DFT results

According to r²SCAN+rVV10, a freestanding HfO2 membrane with (011) faces and 8 cation layers, derived from the antipolar orthorhombic Pbca polymorph (indexed in a 10.0 × 5.2 × 5.0 Å basis, double-sided H2O adsorption, 6 per side per 72 Å² cell) (remark: this method missed its lab check) has a surface energy (mean of both faces, relative to the crystal and free H2O at 0 K) of -0.09 J/m² and an adsorption energy per H2O relative to the bare film (negative if favorable) of -1.715 eV. At the PBEsol on r²SCAN+rVV10 geometries level, a substrate-free Hf0.5Zr0.5O2 film 2 cation layers thick, cut parallel to the (001) plane of the monoclinic P21/c crystal (hafnium and zirconium occupying alternate planes, 2 H2O added to each face of the 27 Å² cell) (remark: the same calculation in r2SCAN+rVV10 missed its lab check) shows a surface energy (mean of both faces, relative to the crystal and free H2O at 0 K) of -0.14 J/m².